Simulation summary

At the GGA-PBEsol level, the (001) LaPb surface (I4_1/amd, #141) (5.5 Å film) shows an electron work function of 2.72 eV.
According to HSE, the (11-20) P2SbSn4 surface (R-3m, #166) (10.2 Å film) has an electron work function of 4.30 eV.